Simulation summary

Calculations on SrTiO3 (Pm-3m) (cubic perovskite structure, in tension along [100], other stresses relaxed) with r2SCAN (remark: in r2SCAN the structure is unstable, or nearly so, even before it's strained) yield an interatomic distance of the most elongated Ti-O neighbor pair at 0% strain in tension of 1.953 angstrom, an interatomic distance of the most elongated Ti-O neighbor pair at 1% strain in tension of 1.973 angstrom, an interatomic distance of the most elongated Ti-O neighbor pair at 2.5% strain in tension of 2.002 angstrom, an interatomic distance of the most elongated Ti-O neighbor pair at 5% strain in tension of 2.051 angstrom, an interatomic distance of the most elongated Ti-O neighbor pair at 7.5% strain in tension of 2.100 angstrom and an interatomic distance of the most elongated Ti-O neighbor pair at 10% strain in tension of 2.149 angstrom.